We ran the relaxation of a second structure type (r2SCAN) on SrSnN2 (No. 166) and found that its ΔEg (DFT) on going to the chalcopyrite phase is 0.07 eV and its volumetric change ΔV/V upon conversion to the chalcopyrite-type phase is 17.7 %.